Simulation summary

Formula; Symmetry; System; Method; Remark; Result; measured
trigonal CoTeBr; P3m1, No. 156; -; rev-vdW-DF2; -; enthalpy of formation -0.38 eV per atom; -
orthorhombic Ta3W2Mo; Cmmm, No. 65; under biaxial strain of +1% in the (100) plane, other dimensions fixed; r2SCAN meta-GGA; -; "mean NN distance 2.805 Å; minimum distance from W to its nearest neighbors 2.806 Å; maximum first-shell bond length around tungsten 2.825 Å"; -
orthorhombic ordered Rb0.5K0.5CO; Cmcm, No. 63; -; HSE06 hybrid DFT; -; m_e* 0.62 m0; -
triclinic C56H62Sn2; P-1, No. 2; -; SCAN+rVV10; doubtful: it includes the strain energy of another functional's geometry; enthalpy of formation -0.04 eV per atom; -
rock-salt zinc monosulfide; -; -; HSE06 hybrid DFT; -; calculated electronic band gap 0.71 eV; ZnS (sphalerite, F-43m): band gap 3.6 eV (at Γ)
BePb3Te3S; R3m; -; GGA-PBEsol; -; calculated lowest direct band-gap energy E_dir 0.878 eV; -
rhombohedral CB4Cl6O; R3m, No. 160; at 2 GPa; HSE06+BSE; -; "E_b^exc of the direct-exciton ground state 1.974 eV; refractive index at λ = 589 nm from the Bethe–Salpeter equation 1.942"; -
rhombohedral SnSb3; R-3m, No. 166; ε = +2% along [11-20], all other strain components zero; r2SCAN meta-GGA; -; "D(E) averaged from about 0.2 eV below to about 0.2 eV above E_F 0.294 states/eV per atom; strain energy 3.048 meV per atom; σ_uniaxial (tensile > 0) 1.585 GPa"; -
monoclinic Pt2AgAuGa4; Pm, No. 6; -; HSE06 hybrid DFT; -; mean atomic volume 16.8 A^3/atom; -
tetragonal USn3; P4/mmm, No. 123; +4.5% isotropic strain within the (110) plane; DFT-LDA; doubtful: the result may have an error that comes from the set-up or the analysis; maximum site-projected spin moment 1.792 μ_B; -
tetragonal Ti2Co; I4/mmm, No. 139; [110] axis strained uniaxially by +1.2%; DFT-LDA; -; "D(E) averaged from about 0.2 eV below to about 0.2 eV above E_F 0.966 states/eV per atom; ⟨v_F⟩ 2.583 10⁵ m/s; maximum site-projected spin moment 0.000 μ_B"; -
rhombohedral niobium(IV) sulfide (NbS2); R-3m, No. 166; [11-20] axis strained uniaxially by -3%; rev-vdW-DF2; -; "D(E) averaged from about 0.2 eV below to about 0.2 eV above E_F 0.570 states/eV per atom; ⟨v_F⟩ 4.547 10⁵ m/s; strain energy 8.164 meV per atom; σ_uniaxial (tensile > 0) -4.703 GPa"; -